r²SCAN predicts that monoclinic Sr₂HoBiO₆ (P2₁/c, no. 14) has a nearest-neighbour Bi–O distance of 2.10 Å, a nearest-neighbour Ho–O distance of 2.22 Å and a nearest-neighbour Sr–O distance of 2.52 Å.

r²SCAN gives Nb2CuSi2 (C2/m) a nearest-neighbour Cu–Si distance of 2.25 Å and a nearest-neighbour Nb–Si distance of 2.62 Å.

r²SCAN gives orthorhombic Y₆GaAl₂ (Immm, no. 71) an Al–Al nearest-neighbor distance of 2.56 Å, a nearest-neighbour Y–Al distance of 2.94 Å and a nearest-neighbour Y–Ga distance of 3.12 Å.

r²SCAN predicts that AlSnAsO6 (P-31c) has a nearest-neighbour As–O distance of 1.83 Å, a nearest-neighbour Al–O distance of 1.88 Å and a nearest-neighbour Sn–O distance of 2.09 Å.

r²SCAN predicts that tetragonal Ti₄TaGe₃ (I4/mcm, no. 140) has a Ge–Ge nearest-neighbor distance of 2.58 Å, a Ta–Ta nearest-neighbor distance of 2.58 Å and a nearest-neighbour Ti–Ge distance of 2.64 Å.

r2SCAN+rVV10 gives Rb2Ce2Te5 (Cmce) a nearest-neighbour Ce–Te distance of 3.10 Å and a nearest-neighbour Rb–Te distance of 3.62 Å.

r²SCAN gives tetragonal PdPtAu₆ (P4/mmm, no. 123) an Au–Au nearest-neighbor distance of 2.87 Å, a nearest-neighbour Pd–Au distance of 2.87 Å and a nearest-neighbour Pt–Au distance of 2.88 Å.

r2SCAN+rVV10 predicts that monoclinic C₁₁H₁₅BINO₄ (P2₁, no. 4) has a nearest-neighbour H–O distance of 1.00 Å, a nearest-neighbour H–N distance of 1.03 Å, a nearest-neighbour C–H distance of 1.08 Å, a nearest-neighbour C–O distance of 1.25 Å, a nearest-neighbour B–O distance of 1.37 Å and a C–C nearest-neighbor distance of 1.39 Å.

r²SCAN predicts that cubic La₂MnGa₆ (Fm3̄m, no. 225) has a nearest-neighbour Mn–Ga distance of 2.60 Å and a nearest-neighbour La–Ga distance of 3.21 Å.

r²SCAN predicts that tetragonal MgGaAlO₄ (P4₁22, no. 91) has a nearest-neighbour Al–O distance of 1.92 Å, a nearest-neighbour Mg–O distance of 1.95 Å and a nearest-neighbour Ga–O distance of 1.99 Å.

r²SCAN predicts that orthorhombic CaMg₆ (Pnma, no. 62) has a Mg–Mg nearest-neighbor distance of 2.90 Å and a nearest-neighbour Ca–Mg distance of 3.41 Å.

r2SCAN+rVV10 gives monoclinic CdGa₂Br₂Cl₂ (C2/m, no. 12) a nearest-neighbour Cd–Cl distance of 2.66 Å, a nearest-neighbour Cd–Br distance of 2.76 Å and a nearest-neighbour Ga–Cl distance of 2.77 Å.

r2SCAN+rVV10 gives Pb5InBr11 (C2/m) a nearest-neighbour Pb–Br distance of 2.96 Å and a nearest-neighbour In–Br distance of 3.68 Å.

r²SCAN predicts that tetragonal Pt₃Ga (I4/mcm, no. 140) has a nearest-neighbour Pt–Ga distance of 2.55 Å.

r2SCAN+rVV10 gives triclinic C₁₀H₁₀N₆ (P1̄, no. 2) a nearest-neighbour C–H distance of 1.08 Å, a nearest-neighbour C–N distance of 1.33 Å and a N–N nearest-neighbor distance of 1.35 Å.

r2SCAN+rVV10 predicts that Ra2MgBi2 (Ibam) has a nearest-neighbour Mg–Bi distance of 2.95 Å and a nearest-neighbour Ra–Mg distance of 3.66 Å.